Calculated properties

thortveitite-type scandium digermanate, +1.5% biaxial strain in (100), no Poisson relaxation
functional: DFT-HSE06
mean nearest-neighbour distance: 1.815 Å
smallest first-neighbour distance of germanium: 1.728 Å
longest Ge–X distance (X = first-shell neighbor): 1.774 Å

K2TeBr3Cl3 (space group Cm), on the lattice of Rb2TeBr3Cl3
functional: DFT-r2SCAN
mean nearest-neighbour distance: 2.755 Å
⟨d⟩ from the K site to its 12 NNs: 3.778 Å

Zn5SSe3Te (space group R3m), keeping the Sn5SSe3Te lattice
functional: DFT-r2SCAN
mean nearest-neighbour distance: 2.520 Å
⟨d⟩ from the Zn site to its 6 NNs: 2.999 Å

Ta3P5 (space group Cmcm), +3% biaxial strain in (010), no Poisson relaxation
functional: DFT-r2SCAN
mean nearest-neighbour distance: 2.460 Å
smallest first-neighbour distance of tantalum: 2.470 Å
longest Ta–X distance (X = first-shell neighbor): 2.560 Å

RuAl4 (space group P-6m2), keeping the AgAl4 lattice
functional: DFT-r2SCAN
mean nearest-neighbour distance: 2.714 Å
⟨d⟩ from the Ru site to its 12 NNs: 2.720 Å

SnSi5 (space group P3m1), on the lattice of GeSi5
functional: DFT-PBEsol
mean nearest-neighbour distance: 2.323 Å
⟨d⟩ from the Sn site to its 4 NNs: 2.468 Å

TiSeTe (space group F-43m), keeping the HfSeTe lattice
functional: DFT-r2SCAN
mean nearest-neighbour distance: 2.677 Å
⟨d⟩ from the Ti site to its 6 NNs: 2.721 Å

La3NOS2 (space group C2/m), +0.75% [100]/[010] shear strain
functional: DFT-r2SCAN
mean nearest-neighbour distance: 2.507 Å
smallest first-neighbour distance of lanthanum: 2.262 Å
longest La–X distance (X = first-shell neighbor): 2.485 Å

dilithium peroxide (space group P42/mnm), [100] axis strained by +1.6%, remaining dimensions unchanged
functional: DFT-HSE06
mean nearest-neighbour distance: 1.698 Å
smallest first-neighbour distance of lithium: 1.915 Å
longest Li–X distance (X = first-shell neighbor): 1.928 Å

MgCdZn2TeSe3 (space group Cm), +2.25% [010]/[001] shear strain
functional: DFT-r2SCAN
mean nearest-neighbour distance: 2.529 Å
smallest first-neighbour distance of zinc: 2.461 Å
longest Zn–X distance (X = first-shell neighbor): 2.642 Å

MoCu4Al3 (space group P4/mmm), on the lattice of MoRu4Al3
functional: DFT-r2SCAN
mean nearest-neighbour distance: 2.584 Å
⟨d⟩ from the Cu site to its 8 NNs: 2.608 Å

HfLuB4 (space group Pmmm), keeping the HfZrB4 lattice
functional: DFT-r2SCAN
mean nearest-neighbour distance: 2.039 Å
⟨d⟩ from the Lu site to its 12 NNs: 2.541 Å